LaLuO$_{2}$ in R$\bar{3}$m
functional: r2SCAN
formation energy: -3.12 eV per atom

TaSi$_{15}$C$_{16}$ in Cm
functional: r2SCAN
formation energy: -0.20 eV per atom